Calculated properties

Compound  Space group  Case  Method  Remark  Result
Ti₆Hf₂C₅  #8  Ta_Hf defect (4-fold site), 1 in every 4 substituted  optB88-vdW  doubtful: it includes the strain energy of another functional's geometry  ΔE_sub 0.00 eV
Cd₃MgTe₄  #215  -  SCAN  -  mean atomic volume 34.3 A^3/atom
iridium(III) sulfide (010)  #60  9.0 Å thick  DFT-r2SCAN  -  E_vac − E_CBM 5.33 eV
6H-FeBaO₃  -  neutral v_Fe defect (site 1 of 2), 30-atom supercell, referenced to the pure elements  DFT-PBEsol  -  E_f 4.10 eV
Zn₆Pd₅ (110)  #12  10.5 Å thick  DFT-PBEsol  -  electronic density of states near the Fermi level (within about 0.2 eV) 0.330 states/eV per atom
Cu3Au-type Pt₃Cr  -  Co_Cr defect, 1 in every 8 substituted  HSE12s  -  electronic density of states near the Fermi level (within about 0.4 eV) 0.705 states/eV per atom; spin polarisation in the vicinity of the Fermi level 14.99 %; maximum local spin moment 3.611 μB
PbRb₂O₃ (110)  #62  7.9 Å thick  SCAN  -  E_vac − E_CBM 2.35 eV
BiIn₂Pt₉  #123  neutral Pt_In defect, 24-atom supercell, referenced to the pure elements  DFT-r2SCAN  -  E_f 2.39 eV